Compound & Theory & Remark & Result \\
\hline
Al(C2H5)I adsorbed at the Al-terminated γ-TiAl(110) surface & rev-vdW-DF2 & some starts fell apart, so it may be short-lived & Al–I bond length in the adsorbate 2.92 Å \\
the gas-phase reaction Sn(iPr)(NMe2)3 → SnH(NMe2)3 + propene & transition-state theory on ωB97M-V//PBE0-D3(BJ) & not checked against measurements & log10 k∞ (s⁻¹) at 200 °C -20.5; log10 k∞ (s⁻¹) at 300 °C -14.5; log10 k∞ (s⁻¹) at 400 °C -10.3 \\